DFT results

crystal & system & theory & remark & emission width at 0 K (electron capture at charge +1) [eV] & emission width at 0 K (hole capture at charge 0) [eV] \\
\hline
Si-I & complex of a substitutional carbon impurity and hydrogen at an interstitial site ($\mathrm{C_{Si}}$–$\mathrm{H_{i}}$), N↑ − N↓ equivalent to 0 μB at q = +1 and 1 μB at q = 0 & HISS & such values missed their lab check & 0.11 & 0.16 \\